Simulation summary

PBEsol run on ZrTi2N3 in No. 71, biaxial ε∥ = +0.5%, (001) plane finished: average volume per atom = 10 Å3/atom
PBE run on Ga6AlN2As5 in No. 8 finished: average volume per atom = 20 Å3/atom
PBEsol run on TaNb2VO10 in No. 6 finished: average volume per atom = 13 Å3/atom
PET-OMat-S (machine-learned potential) run on Ti3Pd4NiSi8 in No. 6, -0.5% uniaxial strain parallel to [100] finished: average volume per atom = 15 Å3/atom